Calculations on tetragonal Rh-Co compound Rh2Co3 (I4/mmm) with GGA-PBEsol yield a magnetic moment of 1.03 μB/atom.
Calculations on the (100) facet of tetragonal ScFeSi (scandium iron silicide) (I4/mmm) (thickness t = 7.7 Å) with HISS yield a magnetic moment of 0.66 μB/atom.
Calculations on V6AlSn (Pm-3) with r²SCAN yield a magnetic moment of 0.33 μB/atom.
With MS-PBEl, we obtain for the (001) surface of Ti3Cr2N5 (Immm) (21.9 Å film) a magnetic moment of 0.44 μB/atom.
Calculations on Hf2Zr2Ir2CoNi (P-4m2) with HSE12s yield a magnetic moment of 0.38 μB/atom.
With HSE, we obtain for tetragonal NpAsS (P4/nmm) a magnetic moment of 1.28 μB/atom.
Calculations on triclinic MnSnSe4 (manganese tin selenide) (P-1) with rVV10 (remark: doubtful: it relaxed to a cell whose proportions differ from the given one's by over 8%) yield a magnetic moment of 0.46 μB/atom.
Calculations on monoclinic Co-Pd-Ni compound CoPdNi4 (C2/m) with DFT-LDA yield a magnetic moment of 0.76 μB/atom.
With r²SCAN, we obtain for the (100) facet of orthorhombic Fe3Al2B2 (iron aluminum boride) (Cmmm) (thickness t = 7.2 Å) a magnetic moment of 0.74 μB/atom.
Calculations on the tetragonal Mn-Pd-Ni-Ga compound MnPdNiGa(100) surface (I-4m2) (thickness t = 9.5 Å) with HISS yield a magnetic moment of 1.28 μB/atom.
Calculations on CaMgV4O10 (Amm2) with r2SCAN+D3(BJ) yield a magnetic moment of 0.25 μB/atom.
Calculations on the rhombohedral Pd-Ni compound Pd2Ni3(10-11) surface (R-3m) (thickness t = 4.5 Å) with r²SCAN yield a magnetic moment of 0.63 μB/atom.
With GGA-PBEsol, we obtain for rhombohedral Sr8RuIrO12 (strontium ruthenium iridium oxide) (R-3) a magnetic moment of 0.14 μB/atom.
Calculations on a (100) film of Fe3Ir (about 8 Å thick ({0001} on the underlying hexagonal axes), with Mn for the outermost Fe) with HISS yield a magnetic moment of 2.92 μB/atom.
Calculations on monoclinic Ca-Co-Ga compound Ca3Co4Ga2 (C2/m) with HSE yield a magnetic moment of 0.68 μB/atom.
Calculations on the orthorhombic VOF(001) surface (Pnma) (thickness t = 10.3 Å) with HSE yield a magnetic moment of 0.67 μB/atom.
Calculations on the thortveitite-type Mn2As2O7(110) surface (thickness t = 15.7 Å) with HSE12 (remark: not the ground state) yield a magnetic moment of 0.91 μB/atom.
Calculations on monoclinic Ga3Mn3PtPd2Ba3 (Cm) with TASK yield a magnetic moment of 1.03 μB/atom.
With HISS, we obtain for the (11-20) facet of trigonal RbMgCrBr6 (rubidium magnesium chromium bromide) (P312) (thickness t = 10.0 Å) a magnetic moment of 0.33 μB/atom.
With GGA-PBEsol, we obtain for a film, in (110) orientation, of GdPtSi (gadolinium platinum silicide) (approx. thickness 7 Å, Ni instead of the outermost Pt) a magnetic moment of 2.38 μB/atom.
With r2SCAN+rVV10, we obtain for the (10-10) facet of trigonal NaTl2CrCl6 (sodium thallium chromium chloride) (P-3m1) (thickness t = 11.9 Å) a magnetic moment of 0.30 μB/atom.
With DFT-LDA, we obtain for Cr2Pd2Ag3Au (Fmmm) a magnetic moment of 1.06 μB/atom.
Calculations on the trigonal RbGeVCl6(11-20) surface (P312) (thickness t = 9.8 Å) with HLE16 yield a magnetic moment of 0.22 μB/atom.
With vdW-DF2, we obtain for tetragonal Fe-Pt-Pd compound FePt4Pd (P4/mmm) a magnetic moment of 0.61 μB/atom.
With GGA-PBEsol, we obtain for orthorhombic Tb2B2C3 (Cmmm) a magnetic moment of 1.72 μB/atom.
With GGA-PBEsol, we obtain for orthorhombic Fe12Ga3Ge (iron gallium germanide) (Imm2) a magnetic moment of 1.60 μB/atom.
Calculations on K2MoOF5 (I4mm) with GGA-PBEsol yield a magnetic moment of 0.11 μB/atom.
Calculations on Nb2Fe3Al (P63/mmc) with MS1 yield a magnetic moment of 0.73 μB/atom.
With GGA-PBEsol, we obtain for tetragonal Mn-Pd compound MnPd (P4/mmm) (remark: not the ground state) a magnetic moment of 2.18 μB/atom.
With HSE, we obtain for the (100) surface of Fe4Ni5 (I4/mmm) (15.0 Å film) a magnetic moment of 1.83 μB/atom.
With r2SCAN+D3(BJ)-ATM, we obtain for tetragonal Cs4RuO4 (cesium ruthenium oxide) (I4/m) (remark: not the ground state) a magnetic moment of 0.22 μB/atom.
Calculations on a (100) film of YMn2GeSi (about 8 Å thick, with Cr for the outermost Mn) with GGA-PBEsol yield a magnetic moment of 0.90 μB/atom.